Relaxed structures from a DFT study of C on Si's site next to interstitial Na in SiO2 (P3221)

They can include metastable forms, forms that only their symmetry keeps from distorting, and reference structures, such as a clean host or a free molecule. Many lattices were held, and may come from another functional. Learned potentials proposed many of the starting structures, and made any amorphous part.

A supercell with the defect (1 C, 1 Na, 96 O and 47 Si atoms, net moment 1 μB), relaxed in HSE06:
145
Lattice="-12.2981 4.2602 0 -2.4596 -12.7805 0 7.3788 4.2602 10.8321" pbc="T T T"
Si -6.112 -10.52 0.027
Si -3.643 -6.197 0.002
Si -1.263 -2.135 0.034
O -4.624 -1.771 0.638
O -12.088 2.462 0.621
O -7.14 2.534 0.639
O -4.653 -10.299 0.651
O -7.108 -6.069 0.671
O -2.184 -5.986 0.652
O -9.51 -1.771 0.664
O -12.069 -5.766 0.762
O -2.161 -11.066 0.922
O -9.62 -6.717 1.113
O -11.986 -2.46 1.124
O -9.608 1.875 1.07
O -4.631 -6.755 1.151
O -2.223 -2.606 1.212
O -7.061 -2.537 1.153
O -4.677 1.829 1.189
Si -3.542 -10.816 1.705
Si -6.084 -6.551 1.812
Si -1.141 -6.503 1.771
Si -11.052 -6.43 1.801
Si -8.507 -2.289 1.816
Si -3.674 -2.275 1.839
Si -11.036 2.018 1.785
Si -6.137 2.052 1.819
O -1.578 -7.9 2.428
O -11.582 -7.848 2.373
O -1.592 0.578 2.378
O -6.578 -7.942 2.458
O -9.03 -3.669 2.456
O -4.222 -3.622 2.503
O -11.497 0.633 2.451
O -6.617 0.66 2.47
O -3.411 -9.719 2.881
O -1.071 -5.384 2.94
O -3.534 -1.113 2.94
O 1.327 -1.106 2.917
O -6.037 -5.442 2.985
O -8.402 -1.183 2.986
O -6.076 3.18 2.974
O -10.871 -5.427 3.059
Si -2.528 -8.554 3.542
Si -2.55 0.011 3.55
Si -7.535 -8.514 3.624
Si -9.944 -4.258 3.65
Si -0.144 -4.256 3.611
Si -7.48 -0.038 3.643
Si -9.994 4.269 3.554
Si -5.124 -4.3 3.653
O -3.493 -7.409 4.135
O -3.464 1.185 4.16
O -8.398 -7.331 4.289
O -6.064 -3.197 4.34
O -10.85 -3.088 4.278
O -1.074 -3.112 4.256
O -8.452 1.059 4.308
O 1.373 1.116 4.253
O -1.635 -9.149 4.749
O -1.665 -0.618 4.739
O -9.025 3.598 4.659
O -4.154 -4.944 4.769
O 0.775 -4.882 4.779
O -9.004 -4.839 4.827
O -6.5 -0.664 4.766
O -4.165 3.618 4.785
Si -3.592 -6.341 5.331
Si 1.294 -6.252 5.448
Si -1.176 -1.994 5.422
Si -8.535 2.249 5.393
Si -3.605 2.23 5.376
Si 1.314 2.244 5.399
Si -8.49 -6.224 5.456
Si -6.11 -2.062 5.489
O -2.174 -6.067 6.031
O -7.085 2.501 6.048
O 2.776 2.455 6.039
O -7.053 -5.953 6.139
O 0.272 -1.73 6.079
O -2.177 2.498 6.068
O -4.689 -1.953 6.221
O -9.624 -1.707 6.212
O -4.613 -6.957 6.423
O -4.632 1.653 6.479
O 0.262 -6.811 6.553
O -7.202 -2.48 6.577
O -2.189 -2.494 6.561
O 2.736 -2.449 6.551
O 0.299 1.767 6.555
O -7.046 6.039 6.601
Si -5.948 -6.497 7.171
Si -1.179 -6.541 7.208
Si 1.292 -2.231 7.222
Si -6.051 1.973 7.172
Si -1.157 1.979 7.206
Si 3.776 1.988 7.209
Si -3.609 -2.375 7.337
Si -8.571 -2.183 7.337
O -1.67 0.589 7.824
O -1.693 -7.913 7.872
O 0.775 -3.616 7.859
O -6.591 0.646 7.893
O 3.281 0.613 7.882
O 3.266 -7.836 8.035
O -3.801 -3.856 7.951
O -4.085 5.049 7.991
O -5.583 -5.261 8.195
O -1.082 -5.404 8.348
O -5.876 3.135 8.276
O 3.801 3.14 8.342
O -3.474 -1.212 8.436
O 1.386 -1.124 8.394
O -1.078 3.076 8.388
O 3.825 -5.314 8.478
C -4.301 -4.904 8.574
Si -0.155 -4.261 9.006
Si -2.566 -0.029 9.018
Si 2.309 0.025 9.034
Si -0.153 4.224 9.027
Si -5.021 4.254 9.026
Si 2.245 -8.536 9.067
Si -7.548 0.121 9.09
O -5.88 -2.535 9.374
O 3.772 -2.939 9.572
O 1.361 1.189 9.616
O -1.095 -3.144 9.68
O -3.492 1.125 9.659
O -6.064 5.278 9.714
O -1.109 5.342 9.676
O 1.299 -7.453 9.766
Na -6.86 -4.331 9.841
O -4.152 -4.919 9.935
O 0.788 -4.903 10.146
O -1.591 -0.601 10.167
O 5.655 3.52 10.178
O -4.067 3.633 10.16
O 0.779 3.648 10.209
O 3.198 -0.523 10.266
O -6.719 -0.28 10.414
Si -6.036 -1.749 10.701
Si -1.175 -2.009 10.827
Si -3.571 2.246 10.815
Si 1.298 2.255 10.822
Si -1.176 6.529 10.752
